We ran RPBE on the Si-site vacancy at the Ni/Si-terminated (110) facet of Ni3Si (L1_2) (bulk-truncated surface, most stable termination) (remark: not checked against measurements; uses lower magnetic states in which it wasn't relaxed) and found that its E_form^eff (T = 300 °C, vs. bulk crystal at exact stoichiometry) is 0.77 eV. When the gas-phase reaction W((CH3)3CN)2(N(CH3)2)2 → W((CH3)3CN)(N(CH3)2)2 + (CH3)3CN is calculated with a collision-limit estimate on r2SCAN-D4//PBE0-D3(BJ) with Lindemann falloff (remark: not checked against measurements; a species has a lower, rearranged form; the products need a change of spin), the log10 of the upper-bound rate coefficient in s⁻¹ (300 °C, 100 Pa N2 buffer gas) is -26.7. When an ordered monolayer of the thiol C6HF5S (R-SH → RS* + H*, R = pentafluorophenyl, H* on a surface anion) on unmodified HfO2(-111) in the monoclinic phase (coverage 3.44 molecules nm⁻², 3 per surface cell) is calculated with rev-vdW-DF2 (remark: this kind of calculation missed its lab check; such tilts were far too large), the average tilt of the tails away from the perpendicular to the surface is 43.3 degrees. We ran r2SCAN + Boltzmann transport with a constant mean free path on Rb3Au7 (Cmmm) (r2SCAN structure, axes a < c < b) (remark: this method missed its lab check; the bands' parts of the mean Hall coefficient nearly cancel, so unequal scattering could change even its sign; so anisotropic that a polycrystal's value can lie far from the mean) and found that its Hall carrier concentration nH at 295 K (from the magnitude of the mean RH) is 5.88 ×10²² cm⁻³ and its μH(295 K) per nm of mean free path is 0.304 cm²/(V s). When a surface O atom (bonded to Si, and to W of the adsorbate; accepting an H bond from O; 0.3 Å above the adsorbate-free surface's top heavy atom) beside reacted W(NtBu)2(NMe2)2 (turned into C12H31N4W (with H from the slab, on O)) on α-quartz SiO2(0001) with a geminal silanol density of 9.7 nm⁻² (coverage 0.70 × 10¹⁴ cm⁻²) is calculated with r2SCAN on r2SCAN+rVV10 geometries (remark: other products may be lower), the O Bader charge (ground state) is -1.50 e and the q_Bader(O) with the core hole (hole charge included) is -0.87 e. When a shorted metal-ferroelectric-metal structure of Pca2_1 Hf0.5Zr0.5O2(001) with Mo(110) as top and bottom electrodes (8 cation planes thick, ordered alloy, bcc Mo strained to fit the film, abrupt single-domain model, polarization counted from cubic fluorite, with Ti in place of all the outermost cations at its top interface, at the top electrode) is calculated with RPBE on r2SCAN+rVV10 geometries (remark: the same calculation in r2SCAN+rVV10 missed its lab check; includes any change in the interface's bonding), the change in the interfacial barrier EC − EF on ferroelectric switching (P away from minus toward the electrode) is -0.64 eV. When the V_{O} defect in monoclinic O2Zr (P21/c, no. 14) (charge +1, spin 1/2, on the O site with 3 Zr at a mean 2.09 Å, about C1 symmetry, nucleus: O with 4 Zr at 2.13 to 2.31 Å, 6.09 Å from the atom with the most spin) is calculated with DD-PBE0 on HSE06 geometries, the ¹⁷O A_iso is -12.7 MHz, the ¹⁷O axial hyperfine parameter b with A∥ = a + 2b is -1.37 MHz, the quadrupolar coupling constant χ of oxygen-17 is -0.97 MHz and the integrated spin magnetization in the atom's Voronoi volume is 0.010 electrons. When an In atom (with a share of the trapped electrons; neighbours O at 2.13, 2.21, 2.32 and 2.35 Å; nearest metal Zn at 2.89 Å; 3.44 Å from the defect) at an O vacancy holding one H (charge -1; as H on metal; the missing O was bonded to 1 In, 1 Ga and 2 Zn; nearest metals Ga at 1.7 Å, Zn at 2.0 Å, Zn at 2.4 Å, In at 3.1 Å and Ga at 3.2 Å) in amorphous-phase InGaZnO4 is calculated with r2SCAN meta-GGA (remark: not checked against measurements; a learned potential made the glass; it may ionize in a larger cell; metals trap two of the electrons, and in HSE06 such forms are almost never as stable as charge +1; without the cell's charged background, about 0.2 eV higher per unit of positive charge; with the core hole its sign may differ), the initial-state indium 1s core-electron binding energy minus its mean value in the film without defects is 0.02 eV and the ΔEB(In 1s, initial state) with respect to the same site in the defect-free cell is -0.01 eV. We ran transition-state theory on r2SCAN+rVV10 on the reaction 2 CH3S* → (CH3S)2 at a full inhibitor layer of methanethiol (bound by MeSH → CH3S* + ½ H2; 6.1 per nm²) on bare Cu(111) (1.48 nm² cell) (remark: this method missed its lab check on layers' densities and losses; with estimated vibrations) and found that its 250 °C desorption rate constant of the gaseous product, as log10(k/s⁻¹) is 8.5. When SiF4 adspecies on the Si termination of tetragonal MoSi2(112) is calculated with detailed balance with unit sticking on r2SCAN+rVV10//rev-vdW-DF2 (remark: the same calculation in rev-vdW-DF2 missed its lab check on binding energies), the log10 k_des(200 °C) in s⁻¹ is 12.5, the log10 k_des(300 °C) in s⁻¹ is 12.8 and the log10 k_des(400 °C) in s⁻¹ is 13.0. When the gas-phase dissociation ScCl3(SMe2) → ScCl3 + Me2S is calculated with r2SCAN-D4//ωB97X-D3(BJ) (remark: not checked against measurements), the BDE at 0 K is 1.36 eV. We ran ωB97M-V//ωB97X-D3(BJ) on gaseous RuHF3⁻ (anion of: trifluorohydridoruthenium) and found that its 2S+1 (ground state) is 4. When the I_Ru defect 4.2 Å beneath the CsCl-type RuSi(110) surface with mixed Ru/Si termination is calculated with RPBE on rescaled rev-vdW-DF2 geometries (remark: the same calculation in rev-vdW-DF2 missed its lab check on pure metals), the incorporation energy of I in place of Ru (I supplied by gaseous HI minus ½ H2, displaced atom going to crystalline Ru) is 7.89 eV. When R3m-phase InGaZnO4 doped on the Ga site at Ge/(Ge + Ga) = 11.1 at.% (1.4×10²¹ Ge atoms/cm³) (periodically doped crystal, Ga and Zn segregated by layer, neutral dopants, cell held at the pristine r2SCAN size and shape, no spin-orbit interaction) is calculated with r2SCAN meta-GGA (remark: the same calculation in HSE06 missed its lab check), the EF − EV is 3.010 eV, the blue shift of the absorption edge is 1.273 eV, the m*_opt (electrons) is 0.464 mₑ and the unscreened plasma energy ħω_p is 2.01 eV. When the reaction HfCl4 → HfCl3* + Cl* at a full inhibitor layer of tris(dimethylamino)(methyl)silane (bound by SiMe(NMe2)3 → SiC5H15N2* + C2H6N*; 1.3 per nm²) on bare W(110) slab (1.48 nm² slab cell, gas phase at 10 Pa) is calculated with transition-state theory on optB88-vdW//r2SCAN+rVV10 (remark: not checked against measurements; a higher saddle may lie on the way; a product has no bond to the surface, and might desorb; from a constrained structure, not a true saddle; other bonds change too; the inhibitors move aside, over an unknown barrier; the top may be a constrained point on the way into the layer; with estimated vibrations), the log10 of the net rate per site in s⁻¹ at 150 °C, for this reaction in the absence of competing ones is -5.6, the log10 of the net rate per site in s⁻¹ at 250 °C, for this reaction in the absence of competing ones is -4.8 and the log10 of the net rate per site in s⁻¹ at 350 °C, for this reaction in the absence of competing ones is -4.2. When a free-standing (100) film of 6 cation layers cut from brookite (Pbca) TiO2 (indexed on a 9.2 × 5.4 × 5.1 Å cell, with 1 HF taken up on each face per 28 Å² cell) is calculated with LDA on r2SCAN+rVV10 geometries (remark: not checked against measurements; these methods wrongly put other TiO2 phases below rutile), the E − E(bulk P42/mnm rutile + free HF) at 0 K is 10.8 meV per cation and the parent-crystal energy referenced to the bulk P42/mnm rutile phase is -31.7 meV per cation. We ran optB88-vdW//r2SCAN+rVV10 on the reaction N-[C3H7Cl2Si]* + HfCp(NMe2)3 → N-Hf(C5H5)(NMe2)2* + [C3H7Cl2Si]NMe2 (HfCp(NMe2)3 = (cyclopentadienyl)tris(dimethylamido)hafnium) at a full inhibitor layer of trichloro(propyl)silane (bound by Si(nPr)Cl3 + H* → SiC3H7Cl2* + HCl; 2.6 per nm²) on amorphous Si3N4 with surface densities of 4.3 NH2 and 4.3 NH per nm² (slab cell with a surface area of 1.16 nm²) (remark: not checked against measurements; from a constrained structure, not a true saddle; its edge-sharing tetrahedra may be unusually reactive; one patch of a glass that a learned potential made; the slab has a lower form) and found that its apparent barrier (transition state vs. separated reactants) is 6.21 eV and its surface reaction barrier starting from the adsorbed state is 7.29 eV. We ran rev-vdW-DF2 on AlCu (110) (C2/m, no. 12) (outer planes as cut: Cu/Cu/Cu/Al at depths of 0.0/0.4/0.8/1.0 Å, axes: 12.1 × 4.1 × 6.9 Å) (remark: not checked against measurements) and found that its electron work function is 4.59 eV. When the polar Pca2₁ phase of HfO2 with 3.12 cat.% Mg and compensating vacancies on 1.56% of O sites ((111) film with εxx = εyy = -1% in the film plane, one quasirandom Hf31MgO63 supercell, monodomain, index 1 for the long axis, index 3 for the polarization direction relative to fluorite) is calculated with r2SCAN meta-GGA (remark: not checked against measurements), the elastic stiffness coefficient c44 (Voigt notation) is 92 GPa, the elastic stiffness coefficient c55 (Voigt notation) is 90 GPa and the elastic stiffness coefficient c66 (Voigt notation) is 130 GPa. When the gas-phase dissociative electron attachment e⁻ + ZnEt(OH) → Zn(OH)⁻ + C2H5 is calculated with CCSD(T)//ωB97X-D3(BJ) (remark: not checked against measurements), the thermochemical onset at 0 K is 1.55 eV. When the Si vacancy at the C core of the basal 90° Shockley partial in CSi (P63mc, no. 186) (4H polytype, Burgers vector 1/3⟨1-100⟩, line along ⟨11-20⟩, glide plane (0001), core structure: glide set, with the double-period reconstruction, one defect per 12.3 Å of line) is calculated with HSE06 on r2SCAN geometries (remark: the same calculation in r2SCAN missed its lab check in Si; a neighbour fills the vacancy at the core or in the bulk), the dislocation binding energy with the Fermi level at the middle of the band gap, positive if attractive, defect charge +1 in the bulk and 0 at the dislocation core is 2.49 eV, the defect–dislocation binding energy for q = +2, positive for attraction is 2.37 eV, the defect–dislocation binding energy for q = +1, positive for attraction is 2.42 eV, the defect–dislocation binding energy for q = -1, positive for attraction is 3.04 eV and the defect–dislocation binding energy for q = -2, positive for attraction is 2.98 eV. We ran r2SCAN+rVV10 on a free-standing (-201) film of 2 cation layers cut from θ (C2/m) Al2O3 (indexed on a 11.8 × 2.9 × 5.6 Å cell, bare) (remark: not checked against measurements; the film left that phase as it relaxed, and what it became depends on the search) and found that its surface excess energy per unit area relative to the parent crystal, averaged over both sides is 1.240 J/m², its energy relative to the bulk α (corundum, R-3c) phase is 872.2 meV per cation and its absolute vacuum-level difference between the two surfaces is 1.65 eV. When the reaction GeH4(g) → GeH3* + H* (dissociative adsorption) at the two atoms of one dimer (bare Ge and bare Ge) on clean germanium (001) surface with a 2×1 reconstruction (lateral cell area of 2.56 nm²) is calculated with HSE06-D3(BJ)//r2SCAN+rVV10 (remark: not checked against measurements), the E_ads of the unreacted molecule (negative = bound) is -0.50 eV and the energy of reaction, from isolated reactants to product is -1.69 eV. When the polar Pca2₁ phase of ZrO2 with 6.25 cat.% Sc and compensating vacancies on 1.56% of O sites ((111) film with εxx = εyy = +1% in the film plane, one quasirandom Zr30Sc2O63 supercell, monodomain, index 1 for the long axis, index 3 for the polarization direction relative to fluorite) is calculated with DFT (PBEsol) (remark: not checked against measurements), the elastic stiffness coefficient c44 (Voigt notation) is 72 GPa, the elastic stiffness coefficient c55 (Voigt notation) is 68 GPa and the elastic stiffness coefficient c66 (Voigt notation) is 102 GPa. We ran scalar-relativistic r2SCAN on an isolated pair of neutral N and Bi atoms (lowest electronic state found, spin-unrestricted) and found that its expectation value of the total spin-squared operator S² at r = 1.1 Å is 0.00, its expectation value of the total spin-squared operator S² at r = 1.2 Å is 0.00, its expectation value of the total spin-squared operator S² at r = 1.3 Å is 0.00, its expectation value of the total spin-squared operator S² at r = 1.4 Å is 0.00, its expectation value of the total spin-squared operator S² at r = 1.5 Å is 0.00 and its expectation value of the total spin-squared operator S² at r = 1.6 Å is 0.00. When Pt(111) with one Pt atom 4.6 Å below the surface replaced by Mg is calculated with rev-vdW-DF2, the Mg height above the topmost atoms of the clean surface is -4.57 Å, the distance of Mg from the ideal lattice position is 0.01 Å, the Mg–Pt nearest-neighbour distance is 2.75 Å, the q_Bader(Mg) is 1.57 e and the largest atomic displacement in the host lattice is 0.04 Å. When one Ca atom on a perfect, vacancy-free 1T-PtS2 ML sheet (freestanding) (as adsorbed, periodic sheet model with 48 atoms) is calculated with r2SCAN+rVV10, the E_HOMO vs. vacuum level on the side with the atom is -4.42 eV and the ε_LUMO relative to E_vac on the atom's side is -3.81 eV. We ran RPBE//r2SCAN+rVV10 on TiN(111), with a full layer of O in the places of the next N, after adsorbing 19.4 F per nm² (A = 0.93 nm² per surface cell) (remark: a rebuilt layer, which a real surface needn't reach) and found that its vacuum level relative to the Fermi level is 6.99 eV and its work function change relative to the unmodified surface is 1.62 eV. When the reaction CH3CN* → CH2CN* + H* on Ni(111) is calculated with r2SCAN+rVV10//rev-vdW-DF2 (remark: not checked against measurements), the reaction energy with each species adsorbed separately is 0.33 eV. We ran r2SCAN+rVV10 on wurtzite Al0.75Sc0.25N doped with 8.33% La on the cation sites ((0001) thin film under +3% biaxial strain, one quasirandom Al32Sc12La4N48 supercell) and found that its effective coordination number of N is 3.6 and its average bond distance of N to its bonded neighbors is 1.977 Å. We ran PBE0-D3(BJ)//ωB97X-D3(BJ) on the gas-phase dissociative ionization e⁻ + GeMe(OMe) → GeMe + OCH3⁺ (rearranged) + 2 e⁻ (remark: not checked against measurements) and found that its thermochemical onset at 0 K is 11.05 eV. We ran B2GP-PLYP-D3(BJ)//ωB97X-D3(BJ) on gaseous Ta(iPr)F4 (name: tetrafluoro(isopropyl)tantalum) (remark: not checked against measurements) and found that its vertical ionization potential is 10.46 eV, its adiabatic IP is 8.99 eV, its EA_vert is 0.24 eV, its electron affinity E(optimized neutral) − E(optimized anion) is 0.87 eV and its VDE (anion) is 1.79 eV.